Computed values

diamond (carbon), substitutional In atom (In$_{C}$) / DD-RSH-CAM (remark: not converged with the cell's size; this method missed its lab check on levels) / full width at half maximum of the emission band at 300 K for electron capture at charge 0: 0.35 eV
Al$_7$BN$_8$ (No. 8), H substitutional on N (H$_{N}$), ordered alloy, 2a site coordinated by 1 B and 3 Al at an average distance of 1.83 Å / DD-RSH-CAM (remark: a charge may not be stable; the carriers may be the host's own) / PL FWHM (300 K, hole capture, initial charge -1): 0.64 eV
rutile magnesium fluoride (No. 136), Mo substitutional on Mg (Mo$_{Mg}$) / HSE06 hybrid DFT / full width at half maximum of the emission band at 300 K for electron capture at charge +2: 0.87 eV
ferroelectric LiNbO3 (R3c), interstitial B / DD-RSH-CAM (remark: a lower state may be missing; a less sure level; this method missed its lab check on levels) / PL FWHM (300 K, hole capture, initial charge +2): 0.70 eV
zinc-blende ZnSe, Ti substitutional on Zn (Ti$_{Zn}$) / HSE06 hybrid DFT (remark: this method missed its lab check on levels) / PL FWHM (300 K, hole capture, initial charge 0): 0.30 eV
2H-molybdenum diselenide (No. 194), Re substitutional on Mo (Re$_{Mo}$) / HSE06 hybrid DFT / PL FWHM (300 K, hole capture, initial charge 0): 0.24 eV
alpha-quartz silica (No. 154), Pt substitutional on Si (Pt$_{Si}$) / HSE06 hybrid DFT / full width at half maximum of the emission band at 300 K for electron capture at charge 0: 0.79 eV
hexagonal lanthanum oxide (No. 164), Se substitutional on O (Se$_{O}$), at the 1a Wyckoff position with 6 La + 6 O neighbours, average distance 2.94 Å / HSE06 hybrid DFT (remark: not converged with the cell's size) / PL FWHM (300 K, hole capture, initial charge -1): 0.59 eV
zinc-blende aluminum arsenide (No. 216), W substitutional on Al (W$_{Al}$) / HSE06 hybrid DFT / PL FWHM (300 K, hole capture, initial charge 0): 0.26 eV
ScAl7N8 (Cm), Ti on Al's site, an ordered alloy, on the 2a site with 4 N neighbours at a mean 1.91 Å / DD-RSH-CAM (remark: this method missed its lab check on levels) / PL FWHM (300 K, hole capture, initial charge 0): 0.69 eV
sapphire (alumina), Mn substitutional on Al (Mn$_{Al}$) / HSE06 hybrid DFT (remark: this method missed its lab check on levels) / full width at half maximum of the emission band at 300 K for electron capture at charge 0: 0.93 eV
HfO2 (P42/nmc), interstitial Fe / DD-RSH-CAM (remark: a lower state may be missing; this method missed its lab check on levels) / full width at half maximum of the emission band at 300 K for electron capture at charge +3: 0.81 eV